First-principles data

GaN, (In_{Ga}–Li_{Ga}) defect complex, charge -2, atom: In with 4 N at 2.06 to 2.14 Å, part of the defect by PBEsol ΔSCF on r2SCAN geometries (remark: such values missed their lab check, which had only other elements) → ΔE_B(In 3d) relative to In_Ga (q = 0) -0.91 eV
amorphous In-Ga oxide (In:Ga = 3:1), In atom (neighbours O at 2.09, 2.09, 2.18, 2.26, 2.28 and 2.32 Å; nearest metal Ga at 3.03 Å; 2.67 Å from the defect) at an O vacancy (charge +2; the missing O was bonded to 2 In and 2 Ga; nearest metals Ga at 2.0 Å, Ga at 2.1 Å, In at 2.6 Å, In at 2.7 Å and In at 3.6 Å) by r2SCAN ΔSCF (remark: not checked against measurements; a learned potential made the glass; without the cell's charged background, about 0.2 eV higher per unit of positive charge) → E_B(In 3d) − ⟨E_B(In 3d, defect-free film)⟩ 0.16 eV
amorphous InGaO_x (In/Ga = 1/2), In atom (neighbours O at 2.02, 2.07, 2.28, 2.28, 2.32 and 2.56 Å; nearest metal In at 3.07 Å; 3.96 Å from the defect) at an O vacancy (charge +2; the missing O was bonded to 1 In and 3 Ga; nearest metals Ga at 1.8 Å, Ga at 2.3 Å, In at 2.8 Å, Ga at 3.2 Å and Ga at 3.5 Å) by LAK ΔSCF on r2SCAN geometries (remark: not checked against measurements; a learned potential made the glass; without the cell's charged background, about 0.2 eV higher per unit of positive charge) → E_B(In 3d) − ⟨E_B(In 3d, defect-free film)⟩ 0.27 eV
amorphous mixed oxide of indium, gallium and zinc in the atomic proportions 3:1:2, In atom (with a share of the trapped electrons; neighbours O at 2.28, 2.30, 2.30 and 2.45 Å; nearest metal Zn at 3.21 Å; 1.8 Å from the defect) at an O vacancy with one H 2.1 Å away (charge -1; as H on metal; the missing O was bonded to 3 In; the metals nearest to the vacant site are In at 1.8 Å, In at 2.1 Å, In at 2.5 Å, In at 3.7 Å and In at 3.7 Å) by r2SCAN ΔSCF (remark: not checked against measurements; a learned potential made the glass; the structure isn't a minimum in HSE06; it may ionize in a larger cell; metals trap two of the electrons, and in HSE06 such forms are almost never as stable as charge +1; without the cell's charged background, about 0.2 eV higher per unit of positive charge) → E_B(In 3d) − ⟨E_B(In 3d, defect-free film)⟩ -0.79 eV
amorphous InZnO_x (In/Zn = 1/3), In atom (neighbours O at 2.05, 2.17, 2.19, 2.27 and 2.29 Å; nearest metal Zn at 2.96 Å; 3.04 Å from the defect) at interstitial H (charge +1; as a hydroxyl; nearest metals Zn at 2.3 Å, Zn at 2.5 Å, In at 2.8 Å, In at 2.8 Å and In at 3.0 Å) by r2SCAN ΔSCF (remark: not checked against measurements; a learned potential made the glass; includes a lasting rearrangement of the glass; without the cell's charged background, about 0.2 eV higher per unit of positive charge) → E_B(In 3d) − ⟨E_B(In 3d, defect-free film)⟩ 0.32 eV
amorphous InZnO_x (In/Zn = 2/1), metal atom (of those within 4 Å) whose 1s level changes most at an O vacancy (charge +2) by LAK ΔSCF on r2SCAN geometries (remark: not checked against measurements; a learned potential made the glass; without the cell's charged background, about 0.2 eV higher per unit of positive charge; some sites aren't minima in HSE06; some sites include a lasting rearrangement of the glass) → In 3d core-level shift (CLS) averaged over 24 In sites and referenced to the mean In binding energy in the defect-free film 0.23 eV, In 3d CLS (min. of 24 In sites, site BE minus average In BE in the defect-free film) -0.16 eV, highest In 3d core-level shift among 24 In sites, relative to the mean In 3d binding energy of the defect-free film 0.76 eV, In 3d ⟨ΔE_b⟩ over the 5 sites with bonds to 4 O (zero at the mean In binding energy of the film without defects) 0.36 eV, In 3d ⟨ΔE_b⟩ over the 16 sites with bonds to 5 O (zero at the mean In binding energy of the film without defects) 0.19 eV, In 3d ⟨ΔE_b⟩ over the 3 sites with bonds to 6 O (zero at the mean In binding energy of the film without defects) 0.19 eV
amorphous InGaO_x (In/Ga = 2/1), In atom (neighbours O at 1.99, 2.06, 2.09, 2.22 and 2.52 Å; nearest metal Ga at 2.99 Å; 2.46 Å from the defect) at an O vacancy (charge +2; the missing O was bonded to 4 In; nearest metals In at 2.3 Å, In at 2.4 Å, In at 2.5 Å, In at 2.8 Å and In at 3.0 Å) by LAK ΔSCF on r2SCAN geometries (remark: not checked against measurements; a learned potential made the glass; without the cell's charged background, about 0.2 eV higher per unit of positive charge) → E_B(In 3d) − ⟨E_B(In 3d, defect-free film)⟩ 0.53 eV
amorphous InZnO_x (In/Zn = 1/1), In atom (with a share of the trapped electrons; neighbours O at 2.08, 2.14, 2.31 and 2.39 Å; nearest metal Zn at 2.51 Å; 3.5 Å from the defect) at interstitial H (charge -1; as a hydroxyl; nearest metals Zn at 2.5 Å, In at 2.6 Å, In at 2.8 Å, Zn at 2.8 Å and In at 3.5 Å) by LAK ΔSCF on r2SCAN geometries (remark: not checked against measurements; a learned potential made the glass; it may ionize in a larger cell; metals trap two of the electrons, and in HSE06 such forms are almost never as stable as charge +1; includes a lasting rearrangement of the glass; without the cell's charged background, about 0.2 eV higher per unit of positive charge) → E_B(In 3d) − ⟨E_B(In 3d, defect-free film)⟩ -0.48 eV
InGaZnO4 (amorphous, quench rate = 3 K/ps), random atom, without defects by LAK ΔSCF on r2SCAN geometries (remark: not checked against measurements; a learned potential made the glass) → mean In 3d binding energy of 16 sites minus that of all In atoms in the defect-free film -0.08 eV, ΔBE(In 3d) relative to the In mean in the defect-free film (min of 16 sites) -0.64 eV, maximum ΔE_B(In 3d) over 16 sites, referenced to the mean for In in the defect-free film 0.37 eV, 1σ spread of the In 3d core-level binding-energy shift over 16 sites 0.28 eV, In 3d ⟨ΔE_b⟩ over the 8 sites with bonds to 5 O (zero at the mean In binding energy of the film without defects) 0.06 eV, In 3d ⟨ΔE_b⟩ over the 8 sites with bonds to 6 O (zero at the mean In binding energy of the film without defects) -0.21 eV
amorphous mixed oxide of indium, gallium and zinc in the atomic proportions 2:1:3, In atom (with a share of the trapped electrons; neighbours O at 2.15, 2.19, 2.24 and 2.24 Å; nearest metal Ga at 2.66 Å; 4.97 Å from the defect) at interstitial H (charge -1; as a hydroxyl; nearest metals Zn at 2.4 Å, Ga at 2.4 Å, In at 2.6 Å, In at 2.8 Å and Zn at 3.0 Å) by HSE06 ΔSCF on r2SCAN geometries (remark: not checked against measurements; a learned potential made the glass; metals trap two of the electrons, and in HSE06 such forms are almost never as stable as charge +1; without the cell's charged background, about 0.2 eV higher per unit of positive charge) → E_B(In 3d) − ⟨E_B(In 3d, defect-free film)⟩ -0.35 eV
amorphous In-Ga-Zn oxide (In:Ga:Zn = 3:1:1), In atom (with a share of the trapped electrons; neighbours O at 2.09, 2.10 and 2.11 Å; nearest metal In at 2.74 Å; 1.82 Å from the defect) at an O vacancy (charge 0; the missing O was bonded to 3 In and 1 Zn; nearest metals In at 1.8 Å, In at 2.1 Å, Zn at 2.4 Å, In at 2.4 Å and Ga at 2.9 Å) by HSE06 ΔSCF on r2SCAN geometries (remark: not checked against measurements; a learned potential made the glass) → E_B(In 3d) − ⟨E_B(In 3d, defect-free film)⟩ -0.06 eV
InP, Au_{In}, charge -2, atom: In with 4 P at 2.52 to 2.58 Å, 4.1 Å from the defect by PBEsol ΔSCF on r2SCAN geometries (remark: such values missed their lab check, which had only other elements; one k-point can split like atoms by about 0.3 eV) → In 3d binding energy shift with respect to the pristine bulk -0.57 eV
amorphous InGaO_x (In/Ga = 1/1), In atom (neighbours O at 2.15, 2.15, 2.16, 2.26, 2.30 and 2.37 Å; nearest metal Ga at 3.04 Å; 3.56 Å from the defect) at interstitial H (charge +1; as a hydroxyl; nearest metals Ga at 2.4 Å, Ga at 2.4 Å, In at 2.8 Å, In at 2.9 Å and Ga at 3.0 Å) by HSE06 ΔSCF on r2SCAN geometries (remark: not checked against measurements; a learned potential made the glass; includes a lasting rearrangement of the glass; without the cell's charged background, about 0.2 eV higher per unit of positive charge) → E_B(In 3d) − ⟨E_B(In 3d, defect-free film)⟩ 0.47 eV
amorphous HfO2 film on amorphous In3GaZn2O8, In atom (bonded to 5 O at 2.02 to 2.20 Å; 2.9 Å from the defect's centre; 1.1 Å into the amorphous In3GaZn2O8 from the interface) at interstitial O (charge 0; 1.0 Å into the amorphous HfO2 from the interface) in a stack by PBEsol ΔSCF on HSE06 geometries (remark: atoms' shifts narrowly missed their lab check; one small model of the interface) → In 3d core-electron binding energy shift (ΔCEBE), zeroed at the interior average of the amorphous In3GaZn2O8 film without the defect -0.01 eV, ΔE_init(In 3d) relative to the mean binding energy inside defect-free a-In3GaZn2O8 0.00 eV, core-hole screening part of the indium 3d XPS peak shift from the mean position inside the defect-free amorphous In3GaZn2O8 layer -0.01 eV
amorphous SiO2 film on amorphous InGaZnO4, In atom (bonded to 5 O at 1.97 to 2.34 Å; 3.1 Å from the defect's centre; 0.4 Å into the amorphous SiO2 from the interface) at an O vacancy with added H and F (charge +2; 0.3 Å into the amorphous InGaZnO4 from the interface) in a stack by HSE06 ΔSCF (remark: atoms' shifts narrowly missed their lab check; one small model of the interface; includes a wider rearrangement of the stack; includes this model's interface dipole) → In 3d core-electron binding energy shift (ΔCEBE), zeroed at the interior average of the amorphous InGaZnO4 film without the defect 0.90 eV
amorphous In-Ga-Zn oxide (In:Ga:Zn = 5:1:3), In atom (with a share of the trapped electrons; neighbours O at 2.14, 2.23, 2.23 and 2.32 Å; nearest metal In at 2.97 Å; 1.98 Å from the defect) at an O vacancy holding one H (charge -1; as H on metal; the missing O was bonded to 3 In and 1 Zn; nearest metals In at 1.6 Å, In at 2.0 Å, Zn at 2.1 Å, In at 2.7 Å and In at 3.4 Å) by HSE06 ΔSCF on r2SCAN geometries (remark: not checked against measurements; a learned potential made the glass; it may ionize in a larger cell; metals trap two of the electrons, and in HSE06 such forms are almost never as stable as charge +1; without the cell's charged background, about 0.2 eV higher per unit of positive charge) → E_B(In 3d) − ⟨E_B(In 3d, defect-free film)⟩ -0.10 eV
zinc-blende CdTe (space group F-43m), In on Cd's site next to a vacancy of Cd, charge -1, atom: In with 4 Te at 2.77 to 2.85 Å, part of the defect by PBEsol ΔSCF on r2SCAN geometries (remark: such values missed their lab check, which had only other elements) → ΔE_B(In 3d) relative to In_Cd (q = +1) -0.55 eV
glassy In2O3, In atom (with a share of the trapped electrons; neighbours O at 2.12, 2.17 and 2.19 Å; nearest metal In at 3.19 Å; 2.94 Å from the defect) at interstitial H (charge -1; as a hydroxyl; nearest metals In at 2.6 Å, In at 2.7 Å, In at 2.7 Å, In at 2.9 Å and In at 3.5 Å) by r2SCAN ΔSCF (remark: not checked against measurements; a learned potential made the glass; it may ionize in a larger cell; metals trap two of the electrons, and in HSE06 such forms are almost never as stable as charge +1; includes a lasting rearrangement of the glass; without the cell's charged background, about 0.2 eV higher per unit of positive charge) → E_B(In 3d) − ⟨E_B(In 3d, defect-free film)⟩ -0.58 eV
amorphous HfO2 film on amorphous InGa3Zn2O8, In atom (bonded to 5 O at 2.07 to 2.33 Å; 2.9 Å from the defect's centre; 2.2 Å into the amorphous InGa3Zn2O8 from the interface) at a Ga vacancy with added 2 H (charge -1; 2.9 Å into the amorphous InGa3Zn2O8 from the interface) in a stack by PBEsol ΔSCF on HSE06 geometries (remark: atoms' shifts narrowly missed their lab check; one small model of the interface; includes a wider rearrangement of the stack) → In 3d core-electron binding energy shift (ΔCEBE), zeroed at the interior average of the amorphous InGa3Zn2O8 film without the defect -0.04 eV, ΔE_init(In 3d) relative to the mean binding energy inside defect-free a-InGa3Zn2O8 0.04 eV, core-hole screening part of the indium 3d XPS peak shift from the mean position inside the defect-free amorphous InGa3Zn2O8 layer -0.08 eV
amorphous mixed oxide of indium, gallium and zinc in the atomic proportions 5:1:6, In atom (with a share of the trapped electrons; neighbours O at 2.12, 2.24, 2.33 and 2.45 Å; nearest metal In at 2.99 Å; 2.13 Å from the defect) at an O vacancy holding one H (charge -1; as H on metal; the missing O was bonded to 4 In; nearest metals In at 1.5 Å, In at 2.1 Å, In at 2.2 Å, In at 2.5 Å and Zn at 3.7 Å) by r2SCAN ΔSCF (remark: not checked against measurements; a learned potential made the glass; it may ionize in a larger cell; metals trap two of the electrons, and in HSE06 such forms are almost never as stable as charge +1; without the cell's charged background, about 0.2 eV higher per unit of positive charge) → E_B(In 3d) − ⟨E_B(In 3d, defect-free film)⟩ -0.54 eV